Task: estimate the r2SCAN result for orthorhombic NiGe [Pnma].
Answer: ρ 8.20 g/cm3, energy above the convex hull of competing phases -38 meV atom⁻¹, E_coh 4.53 eV/atom and N(EF) 0.29 per eV per atom

Task: estimate the r2SCAN result for orthorhombic intermetallic TaOs [Pmma].
Answer: ρ 19.27 g/cm3, energy above the convex hull of competing phases 33 meV atom⁻¹, E_coh 8.39 eV/atom and N(EF) 0.38 per eV per atom

Q: What does r2SCAN give for rhombohedral SrGa₂As₂O₇ [R32]?
A: The ρ is 4.18 g/cm3, the energy above the convex hull of competing phases is 10 meV atom⁻¹ and the E_coh is 4.77 eV/atom.

Task: estimate the r2SCAN result for rhombohedral barium zirconium borate (BaZr(BO₃)₂) [R3̄].
Answer: ρ 4.37 g/cm3, energy above the convex hull of competing phases -23 meV atom⁻¹ and E_coh 6.89 eV/atom